ordered W0.5Mo0.5 in R3 / LAK / density of states within about 0.2 eV of the Fermi level 0.385 states/eV per atom
MgCl2, sheet / rSCAN / ionization energy 8.69 eV
InB2N3 in Cmc21 / PBEsol / bulk modulus 263 GPa
BiSbSe3, atomically thin sheet, isotropic in-plane strain of +4.8% / LDA (remark: without LO-TO splitting) / highest zone-center phonon 180 cm⁻¹
Au2Sn5 in I4/mmm, at 8 GPa / SevenNet-l3i5 (machine-learned potential) / volume 22.2 Å³ per atom
GeSb2Se4 in I-4m2 / PBE / lattice constant a 5.732 Å / lattice constant c 11.34 Å / density 5.636 g/cm³ / mean distance to the nearest neighbour 2.840 Å
Ir4GaLiO8 in F-43m / PBE / theoretical smallest direct gap 0.325 eV
ThGeTe in I4/mmm / AM05 (remark: doubtful) / density of states within about 0.2 eV of the Fermi level 0.156 states/eV per atom